DFT results

## Ag2 Au1 La8 in C2/m, monoclinic
r2SCAN results
ρλ along the worst axis: 29.8 ×10⁻¹⁶ Ω m²

## Sn4 Ti3 Y2 in Pnma, orthorhombic
r2SCAN results
spin contribution to the total magnetic moment with SOC: 2.87 μB per formula unit

## Cs1 F6 Na1 Ru1 in P312, trigonal
HSE06 results
theoretical smallest direct band-gap energy E_g,dir: 2.53 eV

## O1 Sc6 Y2 in I4/mmm, tetragonal
r2SCAN results
minimum Sc–O interatomic distance: 2.23 Å
minimum Y–Sc interatomic distance: 3.29 Å